DFT results

Compound	Space group	Functional	C44 [GPa]	C55 [GPa]	C66 [GPa]	C15 [GPa]	C25 [GPa]	C35 [GPa]
GeO2	C2/c	r2SCAN	28.1	32.5	16.1	33.4	16.1	8.3
La2NiCu	P21/m	r2SCAN	6.3	9.7	11.7	-0.8	2.5	-6.3